First-principles data

BaSrZrTiO₆ in Pmmm / PBEsol / average distance d_avg from Sr to the 12 nearest atoms 2.854 Å